Compound; Symmetry; System; Method; Remark; Result
Mg2Si; Fm-3m; (311) surface, 11.4 Å film; LDA; -; ionization potential 3.79 eV
tetragonal Sr₂PtNi₃Sb₄; P-4m2; -; PBEsol; -; density of electronic states g(E) within roughly 0.4 eV on either side of the Fermi level 0.556 states/eV per atom
MnRu5Ga4; P4/mmm; (110) surface, 8.4 Å film; PET-OMat-S (machine-learned potential); -; surface formation energy 1.74 J m-2
RuCuZn₂; -; slab model of the (110) surface, about 8 Å thick, with Ni for the outermost Cu; PBEsol; -; work function Φ 4.72 eV
orthorhombic BaCaCdSb₂; Cmc2₁; -; HSE06; -; volume per atom 33.4 Å3/atom
Mg2C3; Pnnm; -; HSE06; -; "computed largest Eg near the Fermi energy 2.456 eV; computed energy gap between occupied and unoccupied states 2.456 eV"
monoclinic Cs₂Rb₄Au₆Sb₃As; Pm; -; LDA; doubtful: it includes the strain energy of another functional's geometry; mixing energy relative to CsRb₂Au₃Sb₂ and CsRb₂Au₃As₂ in the R-3m structure 3.925 meV per atom
SrCa2Zn9; R-3m; -; HSE06; -; computed VBM–CBM gap 0.00 eV
trigonal Ca₂MgCu₂; P-3m1; point defect Cd(Mg), 1 in 6; LDA; doubtful; density of electronic states g(E) within roughly 0.4 eV on either side of the Fermi level 0.685 states/eV per atom
rhombohedral KRhSe₂; R3m; (11-20) slab, 5.7 Å film; PBEsol; -; conduction band minimum below the vacuum level 3.36 eV
monoclinic Fe₈Al₂Si; C2/m; -; PET-OMat-S (machine-learned potential); without LO-TO splitting; highest Γ-point phonon frequency 360 cm-1
TiCoSi; P-62m; Ta substituting for Ti, 1 in 9; PET-OMat-S (machine-learned potential); -; substitutional energy 0.46 eV
orthorhombic Ti₄Nb₃Pd; Pmmm; point defect V(Nb)⁰ (site 2 of 2), 32-atom cell, from the pure elements; HSE06; doubtful: it includes the strain energy of another functional's geometry; E_form 1.26 eV
trigonal TiV₃C₂P₂; P3m1; (11-20) slab, 4.6 Å film; HSE06; doubtful: it includes the strain energy of another functional's geometry; surface formation energy 2.67 J m-2
Ti3Ir2Pt; P4/mmm; (101) surface, 11.1 Å film; HSE06; -; computed VBM–CBM gap 0.00 eV
MgCd₂HgTe₄; -; slab model of the (11-20) surface, about 9 Å thick, with Se for the outermost Te; BEEF-vdW; -; ionization potential 5.71 eV
awaruite (Ni₃Fe); -; (311) slab, 4.2 Å film; LDA; -; total magnetic moment per atom 1.24 μ_B/atom
orthorhombic CrAlSe₃; Cmc2₁; 2D sheet, 1 layer; PBEsol+DMFT; -; "largest persistent d-electron local moment in the paramagnet 3.257 μB; largest equal-time local magnetic moment of any d shell 3.453 μB"
hexagonal Ti₄GaC₂Se; P-6m2; -; mBEEF; -; density of electronic states g(E) within roughly 0.4 eV on either side of the Fermi level 0.324 states/eV per atom
TiMo₃; -; slab model of the (010) surface, about 9 Å thick ({110} on the underlying cubic axes), with Al for the outermost Ti; HSE12s+SOC; -; work function Φ 4.65 eV
monoclinic MgHf₂Zr₂N₅; Cm; -; MACE-MPA-0 (machine-learned potential); -; bulk modulus 225 GPa
tetragonal Nb₂Rh; I4/mcm; (101) slab, 8.0 Å film; vdW-DF-C09; -; work function Φ 4.06 eV
barite (BaSO₄); -; (100) slab, 13.3 Å film; r2SCAN+D3(BJ)-ATM; doubtful; computed VBM–CBM gap 5.01 eV
tetragonal Hf₄IrAuSi₄; P4/m; -; PBEsol; -; "density of electronic states g(E) within roughly 0.4 eV on either side of the Fermi level 0.407 states/eV per atom; mixing energy relative to Hf₂IrSi₂ and Hf₂AuSi₂ in the P4/mbm structure 13.71 meV per atom"
tetragonal CaAg₂Ge₂; I4/mmm; -; TM; -; density of electronic states g(E) within roughly 0.2 eV on either side of the Fermi level 0.298 states/eV per atom
Mg3Cd2Zn2O7; Cm; neutral Zn vacancy (site 1 of 2), 42-atom cell, from the pure elements; BEEF-vdW; doubtful: it includes the strain energy of another functional's geometry; E_form 5.81 eV
WRhPtNi; I-4m2; -; vdW-DF; doubtful: it includes the strain energy of another functional's geometry; formation energy from the elements -0.19 eV per atom
monoclinic InAl₅Sb₆; Pm; point defect Se(Sb) (site 6 of 6), 1 in 12; r2SCAN; -; "unit cell dimension a 7.624 Å; cell parameter along the b axis 4.418 Å; c lattice constant 10.73 Å; average distance from the dopant site to its 4 nearest neighbors 2.633 Å; relative change in mean atomic volume -0.989 %"
rhombohedral ZrInSeS; R3m; (11-20) slab, 7.2 Å film; r2SCAN; -; work function Φ 4.13 eV
tetragonal Fe₁₄AlSi; P4/mmm; point defect V(Fe)⁰ (site 1 of 5), 32-atom cell; r2SCAN+rVV10; -; "density of electronic states g(E) within roughly 0.4 eV on either side of the Fermi level 0.578 states/eV per atom; spin polarization P close to the Fermi level -36.81 %; M_tot per cell 68.91 μB; highest spin moment of any atom 2.810 μB"
tetragonal Ba₂AuAg₃Sn₄; P-4m2; point defect V(Ba)⁰, 30-atom cell; r2SCAN; -; density of electronic states g(E) within roughly 0.4 eV on either side of the Fermi level 0.477 states/eV per atom
orthorhombic TiZrCoSi₂; F222; -; HSE06; -; total magnetic moment per atom 0.37 μ_B/atom